DFT results

Mg2PbZnS4 in P3m1 by HSE06 → mean atomic volume 24.5 Å^3/atom
Cu4Ag in No. 87 by SevenNet-l3i5 (machine-learned potential) → mean atomic volume 13.1 Å^3/atom
Na3Mn2BiO6 in C2/m, at 15 GPa by r2SCAN → mean atomic volume 10.8 Å^3/atom
PtCu5Al4 in No. 156, -3.6% biaxial strain in the (0001) plane by HSE06 → mean atomic volume 13.3 Å^3/atom